First-principles data

vacant O site with 2 additional H near the a-SiO₂/a-InGaZnO₄ interface (model #2), 1.2 Å into the a-InGaZnO₄ from interface 1 / hybrid DFT (HSE06) (remark: one site in one model; the defect moves or rebonds away from this site; a nearby site is lower; a lower structure may be missing; the passivant doesn't stay bonded at the defect; an unsure charge correction; not checked against measurements) / E_reaction (passivation, H₂ reservoir) at E_F = E_midgap of amorphous InGaZnO₄, negative for exothermic -3.65 eV